DFT results

With r2SCAN+rVV10, we obtain for isolated Mn atom on substrate-free 1H-WSe₂ single layer with a through-thickness Se divacancy, one Se atom missing from each face at the same lateral site (where the atom settles on the sheet) a Bader charge of Mn of 0.56 e, a site-projected moment of Mn (Hirshfeld scheme) of 3.80 μ_B, a total magnetic moment of 3 μ_B and a shortest Mn–W distance d_min of 2.59 Å.

Calculations on vacancy-assisted Mn migration in Mo₂N (space group I4₁/amd) (Mo-site substitutional–vacancy pair, vacancy also on the Mo site) with r²SCAN yield a Q_B(Mn, TS) from Bader charge analysis of 0.74 e, a m_Mn at the TS of 2.98 μ_B, a transition-state relaxation volume of -0.6 Å³, a shortest Mn-N interatomic distance at the saddle point of 1.99 Å and a shortest Mn-Mo interatomic distance at the saddle point of 2.43 Å.

Calculations on one Mn atom on free-standing monolayer graphene with a single-hexagon pore of six missing atoms (where the atom settles on the sheet) with r2SCAN+rVV10 yield a Bader charge of Mn of 1.22 e, a site-projected moment of Mn (Hirshfeld scheme) of 4.14 μ_B, a total magnetic moment of 3 μ_B and a shortest Mn–C distance d_min of 1.94 Å.

Calculations on single Mn atom on freestanding 1H-TaS₂ monolayer with one S vacancy in the top S layer (binding site reached from above the sheet) with rev-vdW-DF2 yield a Bader charge of Mn of 0.49 e, a site-projected moment of Mn (Hirshfeld scheme) of 3.98 μ_B, a total magnetic moment of 4.32 μ_B, a shortest Mn–S distance d_min of 2.36 Å and a shortest Mn–Ta distance d_min of 2.73 Å.

Calculations on Mn substituting for Al at an intrinsic stacking fault (ISF) on (111) in AlSb (space group F4̄3m) (charge state -1) with r²SCAN yield a Bader charge on Mn at the site closest to the fault plane of 0.80 e, a d_min(Mn–X) at the site nearest the fault plane, X = any neighboring atom of 2.71 Å, a QTAIM charge of Mn at a site remote from the fault of 0.80 e and a d_NN(Mn) far from the fault of 2.702 Å.

Calculations on Mn substituting for Ru at the unstable stacking fault for 1/3[11̄00] slip on (0001) in Ru (space group P6₃/mmc) with r²SCAN (remark: this method probably overstates the magnetism) yield a Bader charge on Mn at the site closest to the fault plane of 0.72 e, a d_min(Mn–X) at the site nearest the fault plane, X = any neighboring atom of 2.642 Å, a QTAIM charge of Mn at a site remote from the fault of 0.70 e, a d_NN(Mn) far from the fault of 2.646 Å and a relaxation volume at a bulk-like site far from the fault plane of -0.4 Å³.

Calculations on single Mn atom on freestanding 1H-MoSe₂ monolayer with one Se vacancy in the top Se layer (adsorbed from below) with r2SCAN+rVV10 yield a Bader charge of Mn of 0.73 e, a site-projected moment of Mn (Hirshfeld scheme) of 5.34 μ_B, a total magnetic moment of 7 μ_B and a shortest Mn–Se distance d_min of 2.60 Å.

With r2SCAN+rVV10, we obtain for one manganese atom on free-standing monolayer 1H-WS₂ with oxygen in place of one sulfur of the upper face (binding site reached from above the sheet) a Bader charge of Mn of 0.78 e, a site-projected moment of Mn (Hirshfeld scheme) of 5.24 μ_B, a total magnetic moment of 5 μ_B, a shortest Mn–O distance d_min of 2.09 Å, a shortest Mn–S distance d_min of 2.64 Å and a shortest Mn–W distance d_min of 3.08 Å.

Calculations on isolated Mn atom on defective free-standing ML 1T-ZrS₂ (one V_S, upper S sublayer) (binding site reached from above the sheet) with r2SCAN+rVV10 yield a Bader charge of Mn of 0.49 e, a shortest Mn–S distance d_min of 2.38 Å and a shortest Mn–Zr distance d_min of 2.97 Å.